Task: estimate the HSE result for the O-Al pair (O_i–Al_Y) in cubic yttrium(III) oxide in Ia-3, cubic (lowest-energy structure taken separately for each charge) (remark: not checked against measurements).
Answer: lowest of the three principal elastic dipole components, charge -2, Fermi level pinned to the VBM (positive = lattice dilation) 0.6 eV, P2 (principal elastic dipole components ordered P1 ≤ P2 ≤ P3, positive = expansive), q = -2, EF = E_VBM 2.7 eV and P1 in the -2 charge state for EF = Ev (elastic dipole principal values ordered P1 ≥ P2 ≥ P3, positive for dilatation of the crystal) 16.1 eV

Q: What does r²SCAN+rVV10 give for a 3-atom Ni cluster on the bare RuO2(110) surface (best structure from the search, no reaction with the substrate) (remark: this method missed its lab check; rests on an intact structure that is metastable against reacting with the surface; the slab's magnetism may be an artefact; a cluster changed between flat and heaped in this method)?
A: The cluster binding energy per atom vs. separated adatoms on the surface (positive = bound) is 0.54 eV, the detachment energy of one atom to an isolated adatom is 0.87 eV, the E_form per atom (vs. bulk metal) is 0.94 eV and the binding energy per atom relative to free atoms (positive = bound) is 3.91 eV.

Task: estimate the r²SCAN-D4//ωB97X-D3(BJ) result for the gas-phase dissociative ionization e⁻ + MnCp(CO)(PF3) → Mn(CO)(PF3) + Cp⁺ + 2 e⁻ (remark: not checked against measurements; a ground state's spin is unsure).
Answer: thermochemical threshold Eth(0 K) 11.97 eV

Q: What does LAK on r²SCAN geometries give for an O atom (of a hydroxyl; neighbours Zn at 2.01 Å (which has 4 O), Zn at 2.05 Å (4 O), In at 2.42 Å (5 O); H at 0.997 Å; 1.0 Å from the defect) at an O vacancy holding two H (charge +2; as one H on metal and a hydroxyl; the missing O was bonded to 2 In and 2 Zn; nearest metals In at 2.1 Å, In at 2.2 Å, Zn at 2.6 Å, Zn at 3.1 Å and Zn at 3.2 Å) in amorphous indium gallium zinc oxide with an atomic ratio of In:Ga:Zn = 2:1:3 (remark: such values missed their lab check; a learned potential made the glass)?
A: The NQCC C_Q for ¹⁷O is -4.43 MHz and the quadrupolar asymmetry parameter ηQ is 0.20.

Q: What does r²SCAN give for an O atom (bonded to 2 In and 2 Zn; 3.23 Å from the defect) at interstitial H (charge -1; as a hydroxyl; nearest metals Zn at 2.0 Å, Zn at 2.3 Å, Zn at 2.5 Å, Zn at 2.5 Å and Zn at 2.8 Å) in amorphous indium-zinc oxide (1:5 In:Zn) (remark: not checked against measurements; a learned potential made the glass; it may ionize in a larger cell; metals trap two of the electrons, and in HSE06 such forms are almost never as stable as charge +1; without the cell's charged background, about 0.2 eV higher per unit of positive charge; with the core hole its sign may differ)?
A: The O 1s XPS binding energy shift (initial-state approximation) referenced to the mean of all O sites in the defect-free film is 0.10 eV and the initial-state chemical shift of the O 1s XPS binding energy from the same atom's defect-free value is 0.03 eV.

Q: What does ωB97M-V//r²SCAN+rVV10 give for C2H4 adsorbed at a hydroxylated β-Ga2O3(010) surface with 5.8 singly coordinated and 5.8 bridging OH per nm² (molecularly adsorbed at 0.73 per nm²) (remark: not checked against measurements)?
A: The Ead (negative values indicate attraction to the surface) is -0.41 eV.

Q: What does HSE06 ΔSCF on r²SCAN geometries give for a Ga atom (neighbours O at 1.80, 1.80, 1.87 and 1.88 Å; nearest metal Zn at 2.73 Å; 3.31 Å from the defect) at interstitial H (charge +1; as a hydroxyl; nearest metals Zn at 2.4 Å, Zn at 2.4 Å, Zn at 2.6 Å, Ga at 2.7 Å and Zn at 2.7 Å) in amorphous gallium-zinc oxide (1:1 Ga:Zn) (remark: not checked against measurements; a learned potential made the glass; includes a lasting rearrangement of the glass; without the cell's charged background, about 0.2 eV higher per unit of positive charge)?
A: The EB(Ga 2p) − ⟨EB(Ga 2p, defect-free film)⟩ is -0.42 eV.

Task: estimate the HSE06//r²SCAN+rVV10 result for Si(111):H with one H on every top-layer Si atom, after uptake of 5.2 HF per nm² (1.15 nm² surface cell) (remark: a rebuilt layer, which a real surface needn't reach; r2SCAN+rVV10 missed its lab check on level shifts).
Answer: shift of the vacuum level from the unmodified surface, relative to the potential deep in the slab 1.00 eV

Q: What does rev-vdW-DF2 give for solid Re(C9H18N)O3 (C9H18N has SMILES CC1(C)CCCC(C)(C)[N-]1) (molecular crystal, space group Pnma, Z = 4) (remark: this method missed its lab check on differences between like compounds; melting and decomposition are ignored; this method overstates metal-organics' vapor pressures, on average over tenfold; this functional's sublimation energies depend on the pseudopotentials)?
A: The log10(p_vap/Pa) at 25 °C is -2.2, the log10(p_vap/Pa) at 75 °C is 0.4, the log10(p_vap/Pa) at 125 °C is 2.3, the log10(p_vap/Pa) at 175 °C is 3.8 and the temperature for a sublimation pressure of 1 Torr is 392 K.

Task: estimate the rev-vdW-DF2//r²SCAN+rVV10 result for the reaction NH2* → NH* + H* (ligand's decomposition on a metal; following NH3 → NH2* + H) on pristine Cu(111) surface (0.88 nm² surface cell) (remark: not checked against measurements).
Answer: E_rxn 0.57 eV and reaction energy for forming the product at the most favorable site found 0.48 eV

Task: estimate the r²SCAN+rVV10 result for Br-adsorbed GaAs(110) (θ = 17.7 Br/nm², initially adsorbate-free surface) (1.35 nm² surface cell) (remark: a lower structure may exist; a rebuilt layer, which a real surface needn't reach; from a provisional projection).
Answer: bond-averaged ICOHP before surface treatment for the retained back bonds to arsenic of a raised surface gallium atom binding 2 added Br -4.64 eV and mean ICOHP per surviving Ga–As back bond on the modified surface (lifted surface Ga bonded to 2 of the added Br atoms) -5.28 eV

Task: estimate the r²SCAN+rVV10 result for the reaction NH3(g) + C2H5* → NH2* + C2H6(g) (exchange with a surface group; the molecule's H atom bonds to the surface group's C atom, and the rest of the molecule stays on the surface) at a surface Al atom on otherwise bare AlN(10-10) surface (H on an adjacent N atom, 1.23 nm² surface cell) (remark: not checked against measurements).
Answer: Ea (from the adsorbed state) 1.55 eV, barrier height measured from the separated reactants -0.51 eV and transition-state energy relative to the adsorbed products 1.10 eV

Q: What does ωB97M-V//r²SCAN+rVV10 give for the reaction O-H* + FeCp2 → O-Fe(C5H5)* + CpH (first ligand exchange) on hydroxylated monoclinic HfO2(-111) with 2.3×10¹⁴ cm⁻² terminal and 2.3×10¹⁴ cm⁻² bridging OH groups (1.31 nm² surface cell) (remark: not checked against measurements; the path was followed in a higher electronic state)?
A: The reaction energy from separated reactants to adsorbed products, before desorption is 0.66 eV and the E_des of the gaseous product is -0.37 eV.

Task: estimate the rev-vdW-DF2 result for an ordered monolayer of the aminosilane C16H34F3NSi (O-H* + R-SiMe2(NMe2) → O-SiMe2R* + HNMe2, R = 12,12,12-trifluorododecyl) on 4H-SiC(0001), with one OH on each top Si atom (3.05 molecules per nm², 1 per cell) (remark: this kind of calculation missed its lab check; on the hexagonally stacked one of this polytype's two terraces; such tilts were far too large; the reference surface relaxed to a lower form).
Answer: chain tilt angle from the surface normal 50 °

Q: What does LAK on r²SCAN geometries give for a Zn atom (bonded to 3 O; to 4 O without the defect; 2.04 Å from the defect) at an O vacancy (charge 0; the missing O was bonded to 5 Zn; nearest metals Zn at 1.7 Å, Zn at 1.8 Å, Zn at 2.0 Å, Zn at 2.1 Å and Zn at 2.5 Å) in amorphous indium-zinc oxide (1:2 In:Zn) (remark: such values missed their lab check; a learned potential made the glass; it may ionize in a larger cell)?
A: The ⁶⁷Zn NMR quadrupolar coupling parameter C_Q is 27.9 MHz.

Task: estimate the RPBE on r²SCAN geometries result for an In substitutional on Ta (In_Ta) in tantalum disilicide in P6222, hexagonal (remark: not checked against measurements).
Answer: heat of solution of indium (references: bulk In and bulk Ta) 4.83 eV

Q: What does r²SCAN give for substitutional V on the Ta site in amorphous TaC (site-averaged) (remark: not checked against measurements; a learned potential made the glass)?
A: The E_sub (vs. bulk V and bulk Ta) is 0.43 eV.

Q: What does ωB97M-V/SMD//B3LYP-D4 with no outer waters give for the [Ti(C6H4O2)2(OH)2]²⁻ dianion in the aqueous phase (distorted octahedral, singlet, ligand bound by 4 phenolic O; ligand, in any protonation state: catecholate)?
A: The lowest Wiberg bond order from Ti to the ligand's phenolic O is 0.53, the highest Wiberg bond order from Ti to the ligand's phenolic O is 0.61, the smallest WBI between Ti and coordinated OH⁻ is 0.75 and the greatest Wiberg bond index from Ti to a hydroxido ligand is 0.81.

Q: What does r²SCAN+rVV10 give for antipolar orthorhombic Pbca Hf0.75Zr0.25O2 with an yttrium cation fraction of 12.5% and a compensating oxygen-vacancy concentration of 3.12% of O sites (fully relaxed, single Hf21Zr7Y4O62 SQS) (remark: not checked against measurements)?
A: The energy referenced to the polar Pca21 structure is -3.2 meV per formula unit.

Q: What does HSE give for Si at an interstitial site (Si_i) in ordered Mg0.125Zn0.875Se in F-43m, cubic (ordered alloy) (remark: a lower state may be missing; the host's gap may be too narrow; this method missed its lab check)?
A: The (0/+2) level relative to the valence band maximum is 1.55 eV and the (0/+2) level's depth below the conduction band minimum is 0.95 eV.

Task: estimate the PBEsol on r²SCAN geometries result for densified a-SiO2 with one extra Ni atom (net charge 0, mean of per-cell minimum-energy sites) (remark: not checked against measurements; the glass is a bond-switching model; this method may prefer other sites).
Answer: solution energy relative to bulk Ni 3.31 eV and solution energy relative to an isolated Ni atom -2.15 eV

Task: estimate the PW6B95-D3(BJ)//ωB97X-D3(BJ) result for the gas-phase proton-transfer reaction InCl2I + HI → InClI2 + HCl.
Answer: ΔrH(298 K) -31.3 kJ mol⁻¹

Q: What does DD-PBE0 on HSE06 geometries give for Be on C's site next to O on C's site in C in Fd-3m (charge +1, spin 1/2, about Cs symmetry, nucleus: C with 4 C at 1.50 to 1.55 Å, 1.5 Å from the atom with the most spin)?
A: The isotropic ¹³C hyperfine coupling constant is -9.43 MHz, the axial component b of the carbon-13 hyperfine tensor (A∥ = a + 2b) is 2.13 MHz and the site spin magnetisation (Voronoi-cell integration) is 0.007 electrons.

Task: estimate the HISS result for O on N's site with added H near the interface of pseudomorphic Al0.25Ga0.75N on GaN(0001) (3.4 Å into the Al0.25Ga0.75N from interface 1, the Ga face, (0001), of GaN against Al0.25Ga0.75N) (remark: one site in one model; its depth differs with its charge; the same calculation in HSE06 missed its lab check).
Answer: +2/0 trap level above the GaN valence band edge 2.90 eV

Task: estimate the one-shot HSE06 on r²SCAN+rVV10 orbitals and geometries result for a freestanding (001)-oriented Hf0.5Zr0.5O2 thin film 6 cation layers thick, cut from the ferroelectric orthorhombic Pca2_1 phase (polar axis c, Hf and Zr in alternating planes, 1×2 cell, with 2 OH⁻ on the positive face and 2 H⁺ on the negative face, doped with 2 Sm for Hf and 1 O vacancy per 53 Å² cell, dopants in the outermost cation layer at the negative face) (remark: the same calculation in r2SCAN+rVV10 missed its lab check; includes a lasting rearrangement of the host; the doped film is only metastable with the dopants in the middle; includes a rearrangement of a face with the dopants in the middle).
Answer: Sm dopant segregation energy from the center of the film (negative favors segregation) -0.392 eV per Sm

Task: estimate the RPBE on r²SCAN geometries result for Ir diffusing by the vacancy mechanism in titanium trialuminide in I4/mmm, tetragonal (Ir on an Al site next to an Al vacancy, the lowest-energy complex having Ir shifted to Ti's site, μ limits set by elemental references or spontaneous vacancies, other phases excluded) (remark: the same calculation in r2SCAN missed its lab check; diffusion in real samples may be far faster).
Answer: Ti-rich activation energy for diffusion via equilibrium vacancies 2.79 eV and Al-rich activation energy for diffusion via equilibrium vacancies 3.31 eV

Q: What does LDA give for Be/Hf co-doped rocksalt GaN with 25% Be and 25% Hf on the cation sites (fully relaxed, single Ga24Be12Hf12N48 SQS) (remark: the same calculation in r2SCAN+rVV10 missed its lab check)?
A: The energy relative to the wurtzite phase is 388.0 meV per formula unit.

Task: estimate the PBE0-D3(BJ)//ωB97X-D3(BJ) result for the gas-phase proton-transfer reaction PtF6 + HCOOH → Pt(HCOO)F5 + HF (remark: the same calculation in ωB97M-V missed its lab check on transition metals' reaction enthalpies; strong spin-orbit coupling is left out).
Answer: ΔrH(298 K) -76.7 kJ mol⁻¹

Q: What does HSE give for the P-N pair (P_Si–N_O) in hafnium orthosilicate in I41/amd, tetragonal (charge -1, spin 1/2, about C1 symmetry, nucleus: O with 1 Si at 1.61 Å and 2 Hf at 2.18 to 2.19 Å, 2.19 Å from the atom with the most spin, the higher in isotropic coupling's size of 2 such) (remark: this charge is never the stable one)?
A: The isotropic hyperfine interaction with the oxygen-17 nucleus is 7.87 MHz, the ¹⁷O dipolar hyperfine coupling T (A∥ = a_iso + 2T) is -1.59 MHz, the site spin magnetisation (Voronoi-cell integration) is 0.045 electrons, the s-projected spin magnetization within the atom's PAW sphere is -0.001 electrons and the local p-channel spin population (PAW-sphere projection) is -0.001 electrons.

Q: What does HSE give for the Cu-Al pair (Cu_Zn–Al_Zn) in zinc(II) oxide (charge +1, spin 1/2, about Cs symmetry, nucleus: Cu with 4 O at 1.92 to 2.18 Å, part of the defect and with the most spin)?
A: The site spin magnetisation (Voronoi-cell integration) is 0.791 electrons, the s-projected spin magnetization within the atom's PAW sphere is 0.006 electrons, the local p-channel spin population (PAW-sphere projection) is 0.008 electrons and the d-orbital spin population in the atom's PAW sphere is 0.765 electrons.

Task: estimate the r²SCAN-D4/SMD//B3LYP-D4 result for the aqueous-phase reaction in which ClO⁻ oxidizes the Ge-Ge bond of the germanium model cluster Ge(OH)3-GeH3 (3 additional explicit water molecules, 1 M etchant, single-step oxidation) (remark: this method missed its lab check).
Answer: G(reactant complex) − G(separated reactants) at 25 °C 18.5 kJ mol⁻¹, Gibbs energy of the transition state relative to the separated reactants (2 Ge-O bonds form, Ge-Ge breaks and O-Cl breaks, 25 °C) 36.9 kJ/mol and relative free energy of the product complex (PC) at 25 °C, with the sum of the isolated reactants set to zero -333.6 kJ mol⁻¹

Q: What does harmonic transition-state theory on RPBE//rev-vdW-DF2 give for the step cyclo[C(CH3)(SiH2)CHCHCHCH]* → (C5H4CH3)* + SiH2* on Si-terminated ZrSi2(021) (axes c < a < b)?
A: The log10 of the forward rate coefficient in s⁻¹ at 200 °C is 7.0, the log10 of the forward rate coefficient in s⁻¹ at 300 °C is 8.2, the log10 of the forward rate coefficient in s⁻¹ at 400 °C is 9.0 and the 300 °C reverse rate constant per site at unit coverages, log10(k/s⁻¹) is 2.6.